Calculated properties

MgYAu₂Zn₂ (P3̄m1), (112̄0) surface, film thickness 4.4 Å
functional: HSEsol
work function Φ: 4.12 eV

In₃Ga₅As₈ (R3m), neutral missing As atom (V_As) (site 3 of 8), 48-atom host supercell, chemical potentials taken from the elemental phases
functional: r²SCAN
remark: doubtful: the cells may differ in a second way, such as a distortion that only some of them made, so their differences needn't come from the stated change
defect formation energy: 3.56 eV

Sc₄Pt₂Ag (R3̄m), (101̄1) surface, film thickness 3.9 Å
functional: r²SCAN
work function Φ: 2.59 eV

half-Heusler VRuSb (F4̄3m), Ru-site Os (Os_Ru), 1 out of 8
functional: LDA
remark: doubtful: it includes the strain energy of another functional's geometry
substitution energy E_sub: 0.54 eV

Ga₄P₂SbAs (Pm)
functional: HSE03
remark: doubtful: it includes the strain energy of another functional's geometry
mixing enthalpy with respect to Pmc21 Ga₂PSb and Pmc21 Ga₂PAs: 15.04 meV per atom

TaWMo₂Se₈ (Cm), neutral antisite Mo on the Se sublattice (Mo_Se) (site 8 of 8), 24-atom host supercell, chemical potentials taken from the elemental phases
functional: PET-OMat-S (machine-learned potential)
remark: doubtful: it includes the strain energy of another functional's geometry
defect formation energy: 4.14 eV

Cu₄Ga₃AlSe₈ (P1), neutral missing Se atom (V_Se) (site 4 of 8), 32-atom host supercell, chemical potentials taken from the elemental phases
functional: r²SCAN
remark: doubtful: it includes the strain energy of another functional's geometry
defect formation energy: 3.09 eV

Co₃Ag₂Cu₂ (R3m)
functional: r²SCAN
formation energy from the elements: 0.25 eV/atom

Ba₂AuO₂Cl (R3̄m), neutral missing Ba atom (V_Ba), 42-atom simulation cell
functional: r2SCAN+D3(BJ)
calculated maximum bandgap in the neighbourhood of the Fermi energy: 2.571 eV
calculated ε(lowest unoccupied) − ε(highest occupied): 0.024 eV

YTaN₂ (P6₃/mmc), (112̄0) surface, film thickness 7.9 Å
functional: GGA-PBEsol
work function Φ: 3.27 eV

Ba₂Pt₆BSb (R3̄m), neutral missing Pt atom (V_Pt), 30-atom host supercell, chemical potentials taken from the elemental phases
functional: GGA-PBEsol
remark: doubtful: it relaxed to a cell whose proportions differ from the given one's by over 8%
defect formation energy: 0.93 eV

SrIn5 (P6/mmm)
functional: r²SCAN
a: 5.206 angstrom
c-axis length: 7.092 angstrom
ρ: 6.602 g/cm^3
nearest-neighbor distance averaged over all atoms: 3.160 angstrom
shortest interatomic distance d_min: 3.005 angstrom

Ba₈Pt₃Pd₂ (C2/m), (110) surface, film thickness 15.3 Å
functional: HSE
remark: doubtful: the differences between the cells may be largely numerical noise or rounding
work function Φ: 2.24 eV

ScNi₂ (Fd3̄m), Sc-site Y (Y_Sc), 1 out of 8
functional: GGA-PBEsol
substitution energy E_sub: 0.34 eV

LaY₂In₆ (P6/mmm)
functional: GGA-PBEsol
remark: doubtful
density of states within about 0.2 eV of the Fermi energy: 0.448 states/eV per atom

Y₂Rh₂Zn (C2/c), (010) surface, film thickness 5.3 Å
functional: r²SCAN
work function Φ: 3.16 eV